NiTi6N7 (I4/mmm), (001) surface by DFT (r2SCAN) => surface energy per unit area 1.21 J m⁻²
B6O3N4 (Fdd2), (100)-oriented surface by DFT (r2SCAN) (remark: may be polar) => surface energy per unit area 4.18 J m⁻²